Ru impurity in a Σ7 [-111](321) symmetric tilt boundary of FCC Rh, substituting for Rh, 3.7 solute atoms per nm² / r²SCAN / shortest Ru-Rh distance 2.47 Å / Bader charge of the Ru solute 0.23 e / expansion normal to the boundary, relative to the clean one -0.01 Å